{"compound": "MgThUO6", "space_group": "P-31c", "method": "r²SCAN", "mean Bader charge (Mg) [e]": 1.76, "mean Bader charge (Th) [e]": 2.86, "mean Bader charge (U) [e]": 2.98, "mean Bader charge (O) [e]": -1.27}
{"compound": "MgTi2Ga2", "space_group": "P4/mbm", "method": "r²SCAN", "mean Bader basin volume (Mg) [Å³]": 6.5, "mean Bader basin volume (Ti) [Å³]": 13.5, "mean Bader basin volume (Ga) [Å³]": 25.3}
{"compound": "Ba2ZnF6", "space_group": "Cmce", "method": "r2SCAN shifted to the HSE06 gap", "onset of direct absorption at 1 per μm [eV]": 8.37, "computed onset above band gap [eV]": 0.95, "onset of direct absorption at 10 per μm [eV]": 8.80, "direct absorption at 589 nm [per μm]": 0.00, "efficiency of an ideal solar cell 0.5 μm thick by direct absorption [%]": 0.0}
{"compound": "DyPaSe4", "space_group": "C2/m", "method": "HSE06", "remark": "4f levels left out", "computed band gap [eV]": 1.88}